Computed values

rev-vdW-DF2//r2SCAN+rVV10 gives TiBr4 adsorbed on α-quartz SiO2(0001) with 9.7 geminal silanols per nm² (coverage 0.70 per nm², intact) (remark: the same calculation in r2SCAN+rVV10 missed its lab check) an E<sub>slab</sub>+ads − E<sub>slab</sub> − E<sub>ads</sub>,free of -0.44 eV.
rev-vdW-DF2//r2SCAN+rVV10 predicts that Cr(CO)<sub>6</sub> adsorbate on non-crystalline Al<sub>2</sub>O<sub>3</sub> with an areal density of 7.2 OH groups per nm² (undissociated, 0.90 molecules/nm²) (remark: not checked against measurements; one small patch, and a learned potential made the glass; the surface is metastable, as it has a lower form; a bond of the surface opens) has an E<sub>slab</sub>+ads − E<sub>slab</sub> − E<sub>ads</sub>,free of -0.61 eV.
RPA@PBEsol//r2SCAN+rVV10 predicts that H<sub>2</sub>S/m-HfO<sub>2</sub>(001) (clean surface) (undissociated, 0.95 molecules/nm²) (remark: not checked against measurements; the surface is metastable, as it has a lower form; at best metastable, as a reacted form is lower in r2SCAN+rVV10) has an E<sub>slab</sub>+ads − E<sub>slab</sub> − E<sub>ads</sub>,free of -0.89 eV.
ωB97M-V//r2SCAN+rVV10 predicts that H<sub>2</sub>O on Si(111) whose top Si atoms each carry one OH (undissociated, 0.87 molecules/nm²) (remark: not checked against measurements; an idealized termination) has an E<sub>slab</sub>+ads − E<sub>slab</sub> − E<sub>ads</sub>,free of -0.75 eV.
rev-vdW-DF2 gives the BI<sub>3</sub> adsorbate on Mo(110) (remark: this method missed its lab check; some starts fell apart, so it may be short-lived) a chemisorption or physisorption energy (negative if bound) of -1.53 eV and an energy of formation from HI(g), BH<sub>3</sub>(g) and H<sub>2</sub>(g) of -3.22 eV.
ωB97M-V//r2SCAN+rVV10 gives AlMe2Cl adsorbed on bare Ge(111), with adatoms and rest atoms (2×2) (undissociated, 0.60 molecules/nm²) (remark: the same calculation in r2SCAN+rVV10 missed its lab check; counts from the monomer, though the vapour can be largely dimers) an E<sub>slab</sub>+ads − E<sub>slab</sub> − E<sub>ads</sub>,free of -1.17 eV.
r2SCAN+rVV10 predicts that NO adsorbed on Ru(0001), with a full layer of H in fcc hollows (coverage 0.99 per nm², intact) (remark: not checked against measurements; a bond of the surface opens) has an E<sub>slab</sub>+ads − E<sub>slab</sub> − E<sub>ads</sub>,free of -1.34 eV.
rev-vdW-DF2 gives the HF adsorbate on Rh(111) (remark: this method missed its lab check) a chemisorption or physisorption energy (negative if bound) of -0.19 eV.